First-principles data

[r2SCAN+rVV10] clean (0001) surface of ruthenium, reaction Ru(tmm)(CO)3 → Ru(tmm)(CO)2* + CO* (Ru(tmm)(CO)3 = tricarbonyl(trimethylenemethane)ruthenium) at a full inhibitor layer of benzenethiol (bound by PhSH → C6H5S* + ½ H2; 1.9 per nm²), less one molecule per cell,, 1.57 nm² surface unit cell (remark: an unconfirmed saddle; the inhibitors move aside, over an unknown barrier): Bader charge of the reacting C atom at the transition state = 0.43 e
[transition-state theory on optB88-vdW//r2SCAN+rVV10] methylated amorphous SiO2 (a model of SiOCH), with 2.8 Si-CH3 and 1.4 OH per nm², carrying the product of O-H* + Mo(cht)(CO)3 → O-Mo(CO)3(cht·H)*, H2 adsorbed, 1.45 nm² surface unit cell (remark: not checked against measurements; one patch of a glass that a learned potential made; the precursor's own reaction is doubtful; the slab may have a lower form): log10 of the rate constant of molecular desorption in s⁻¹ (150 °C) = 12.7, log10 of the rate constant of molecular desorption in s⁻¹ (250 °C) = 12.8, log10 of the rate constant of molecular desorption in s⁻¹ (350 °C) = 12.8, log10 of the rate constant of molecular desorption in s⁻¹ (450 °C) = 12.8
[transition-state theory on r2SCAN+rVV10] TiN(111), with a full layer of O in the places of the next N, and H on one O in three, bis(ethylbenzene)molybdenum adsorbed, 1.62 nm² cell, gas at 10 Pa (remark: not checked against measurements): log10 of the equilibrium fractional coverage by the intact molecule, ignoring reactions (250 °C) = -2.6
[r2SCAN+rVV10] amorphous HfO2 with 6.7 OH per nm², reaction Hf(NMe2)4 → HfC8H24N4(H)* (in which the surface's O-H bond parts, with what it took from the surface in brackets; Hf(NMe2)4 = tetrakis(dimethylamido)hafnium) at a full inhibitor layer of FC6H4NH2 (bound by FC6H4NH2 + OH* → C6H5NF* + H2O; 3.3 per nm²), less one molecule per cell,, 1.19 nm² cell (remark: not checked against measurements; from a constrained structure, not a true saddle; one patch of a glass that a learned potential made): transition-state energy (relative to the separated reactants) = -1.26 eV
[optB88-vdW//r2SCAN+rVV10] β-Si₃N₄(0001) functionalized with Si-H (6.0 nm⁻²) and NH (6.0 nm⁻²), reaction Si-H* + MoCl5 → Si-Cl* + MoHCl4, 1.50 nm² surface unit cell (remark: r2SCAN+rVV10 missed its lab check on barriers): transition-state energy (relative to the separated reactants) = 0.30 eV
[RPBE//r2SCAN+rVV10] (2×1)-O/W(110) with 1/2 ML of O at 3-fold sites, reaction MoO2Cl2 → MoOCl2* + O*, 1.13 nm² surface unit cell (remark: r2SCAN+rVV10 missed its lab check on barriers; a bond of the adsorbed molecule is much longer than in the gas; a higher saddle may lie on the way; a structure isn't fully relaxed; the path was followed in a higher electronic state): activation barrier (from the adsorbed state) = -0.02 eV
[optB88-vdW//r2SCAN+rVV10] clean (100) surface of copper, reaction Ru(EtCp)2 → Ru(EtCp)* + EtCp* (Ru(EtCp)2 = bis(ethylcyclopentadienyl)ruthenium), 1.01 nm² surface unit cell (remark: r2SCAN+rVV10 missed its lab check on barriers): transition-state energy (relative to the separated reactants) = 0.90 eV
[r2SCAN+rVV10] AlN(0001), with NH2 on three in four of the top Al atoms and NH3 on the rest, carrying the product of Ru(chd)(CO)3 → Ru(chd)(CO)2* + CO, reaction Ru(chd)(CO)2* + H2 → RuH(CO)2(chd·H)*, 1.00 nm² surface unit cell (remark: the polar slab has an unscreened field; the surface rearranged as it relaxed): Bader charge of the reacting Ru atom at the transition state = 0.77 e, Bader charge of the reacting C atom at the transition state = -0.16 e
[transition-state theory on rev-vdW-DF2//r2SCAN+rVV10] clean (110) surface of molybdenum, reaction C2F3O* + H2 → C2HF3O + H* at a full inhibitor layer of CF3COOH (bound by CF3COOH → C2OF3* + O* + ½ H2; 3.9 per nm²), lateral cell area 1.54 nm², under 10 Pa of gas (remark: r2SCAN+rVV10 missed its lab check on layers' densities and losses): Arrhenius activation energy of desorption of the gaseous product (250 °C) = 1.65 eV, log10 of the rate constant of desorption of the gaseous product in s⁻¹ (250 °C) = 3.1
[transition-state theory on rev-vdW-DF2//r2SCAN+rVV10] bare NiSi(010), in the setting Pnma, whose b is the shortest axis, tetrakis(ethylmethylamido)hafnium adsorbed, 2.26 nm² cell (remark: not checked against measurements; the slab has a lower form): Arrhenius activation energy of molecular desorption (250 °C) = 2.37 eV, log10 of the rate constant of molecular desorption in s⁻¹ (150 °C) = -3.2, log10 of the rate constant of molecular desorption in s⁻¹ (250 °C) = 2.2, log10 of the rate constant of molecular desorption in s⁻¹ (350 °C) = 5.9, log10 of the rate constant of molecular desorption in s⁻¹ (450 °C) = 8.5
[transition-state theory on rev-vdW-DF2//r2SCAN+rVV10] Cu₂O(100) model of the Cu native oxide, with 5.6 bridging OH sites per nm², reaction O-H* + HfCl4 → O-HfCl3* + HCl at a full inhibitor layer of 3-hexyne (bound by hexyne + H* → C6H11*; 2.8 per nm²), lateral cell area 1.43 nm², under 10 Pa of gas (remark: not checked against measurements; a higher saddle may lie on the way; an unconfirmed saddle; the rate leaves out the wait in a deeper state, so may be far too fast; with estimated vibrations): Arrhenius activation energy of the reaction from the adsorbed state (250 °C) = 0.75 eV, log10 of the rate constant of the reaction from the adsorbed state in s⁻¹ (250 °C) = 5.9, log10 of the reaction probability per collision (250 °C) = -4.1
[HSE06-D3(BJ)//r2SCAN+rVV10] amorphous Al2O3 with 7.2 OH per nm², carrying the product of O-H* + Ru(EtCp)(NC4H4) → O-Ru(EtCp)* + pyrrole, reaction Ru(EtCp)* + H2 → RuH* + EtCpH, 1.11 nm² cell (remark: not checked against measurements; one patch of a glass that a learned potential made; the precursor's own reaction is doubtful; the reference surface relaxed to a lower form; the slab has a lower form): reaction energy (from the separated reactants to the separated products) = 3.83 eV, reaction energy (from the separated reactants to the separated products, with the surface annealed) = 2.91 eV
[transition-state theory on optB88-vdW//r2SCAN+rVV10] amorphous MoO₃ with 4.1 OH/nm² (model of the native oxide on Mo), reaction [C2H5O]* + MoO2Cl2 → Cl* + [C2H5O]MoO2Cl at a full inhibitor layer of ethanol (bound by EtOH + OH* → C2H5O* + H2O; 3.4 per nm²), less one molecule per cell,, lateral cell area 1.46 nm², under 10 Pa of gas (remark: not checked against measurements; from a constrained structure, not a true saddle; one patch of a glass that a learned potential made; the constraint may raise the top; the products lie above the transition state; with estimated vibrations): Arrhenius activation energy of the reaction from the adsorbed state (400 °C) = 0.59 eV, log10 of the rate constant of the reaction from the adsorbed state in s⁻¹ (400 °C) = 8.8, log10 of the reaction probability per collision (400 °C) = -2.3
[transition-state theory on rev-vdW-DF2//r2SCAN+rVV10] Si(100)-(2×1), with one NH2 and one H on each dimer, and every NH2 on the same side of the row, reaction Si-H* + Ru(tmm)(CO)3 → Si-Ru(CO)3(tmm·H)* (Ru(tmm)(CO)3 = tricarbonyl(trimethylenemethane)ruthenium) at a full inhibitor layer of butanethiol (bound by BuSH + NH2* → C4H9S* + NH3; 3.4 per nm²), 1.18 nm² cell, gas at 10 Pa (remark: not checked against measurements; an unconfirmed saddle; the product can fall back, so it assumes a further step that takes 1 s; with estimated vibrations): log10 of the net rate per site in s⁻¹, ignoring competing reactions (150 °C) = -19.9, log10 of the net rate per site in s⁻¹, ignoring competing reactions (250 °C) = -18.8, log10 of the net rate per site in s⁻¹, ignoring competing reactions (350 °C) = -18.1
[transition-state theory on optB88-vdW//r2SCAN+rVV10 (no better than guessing on published processes)] bare Cu(111) versus hydroxylated wurtzite ZnO(0001), with 5.6 bridging OH per nm², initial uptake of tetrakis(ethylmethylamido)hafnium with no inhibitor, precursor partial pressure 10 Pa (remark: r2SCAN+rVV10 missed its lab check on sticking probabilities; first steps on ideal surfaces, not a film's selectivity; this approach missed its lab check on selectivity; uptake on Cu(111) may be too high; uptake on ZnO may be too high): log10 of the uptake rate on Cu(111) over that on ZnO (150 °C) = 0.0, log10 of the uptake rate on Cu(111) over that on ZnO (250 °C) = 0.0, log10 of the uptake rate on Cu(111) over that on ZnO (350 °C) = -0.3